DFT results

When tetragonal ordered Ga0.2Al0.8P (I-4) (+0.5% biaxial strain parallel to (110)) is calculated with TM, the volume per atom is 20 A^3/atom.
We ran LDA on SrCaAu2P2 (Imm2) and found that its E_f is -1.0 eV/atom.